DFT results

Q: What does r²SCAN ΔSCF on r²SCAN+rVV10 geometries give for a surface Si atom (bonded to 3 Si, and to F of the adsorbate; 2.0 Å below the adsorbate-free surface's top heavy atom) beside reacted XeF2 (split into Xe (with no bond to the surface), CH3F (with CH3 from the slab, with no bond to the surface) and F (on Si)) on CH3-terminated Si(111) (one CH3 per surface Si atom) (coverage 0.87 per nm²) (remark: its lab check passed, but had no case like this; other products may be lower)?
A: The Si 2p3/2 core ionization energy (relative to the vacuum level of the surface with no adsorbate, calibrated using one experimental peak) is 104.22 eV, the Si 2p3/2 core-level shift with respect to the substrate line is 1.18 eV, the initial-state contribution to the substrate-referenced silicon 2p3/2 binding-energy shift is 0.81 eV and the final-state contribution to the Si 2p3/2 core-level shift relative to the substrate peak is 0.37 eV.

Task: estimate the r²SCAN ΔSCF on r²SCAN+rVV10 geometries result for a Si atom (bonded to 2 H and 2 I) of intact adsorbed SiH2I2 on amorphous Al2O3 surface with F at an areal density of 7.2 atoms/nm² (coverage 0.90 per nm²) (remark: its lab check passed, but had no case like this; one small patch, and a learned potential made the glass; the surface is metastable, as it has a lower form).
Answer: Si 2p3/2 core ionization energy (relative to the vacuum level of the surface with no adsorbate, calibrated using one experimental peak) 108.11 eV